First-principles data

DFT (PBEsol) gives stannite-type Cu2ZnGeSe4 (ε_biax = +3% in the (001) plane, all other strains zero) an energy relative to the unstrained cell of 16.39 meV/atom and a mean in-plane stress, positive in tension of 3.909 GPa. GFN1-xTB (tight binding) gives Ge3Si (space group P3m1) (+6.75% shear strain between [0001] and [11-20]) an energy relative to the unstrained cell of 9.387 meV/atom and a shear stress of 1.875 GPa. Stillinger-Weber (force field) predicts that CdZnSSe (space group P3m1, no. 156) (+0.75% biaxial strain parallel to (0001)) has an energy relative to the unstrained cell of 1.139 meV/atom and a mean in-plane stress, positive in tension of 1.029 GPa. PET-MAD-S 1.6+D3(BJ) (machine-learned potential) gives La4HfTi3O14 (space group R-3m, no. 166) (-3.6% biaxial strain parallel to (0001)) an energy relative to the unstrained cell of 38.11 meV/atom and a mean in-plane stress, positive in tension of -13.72 GPa.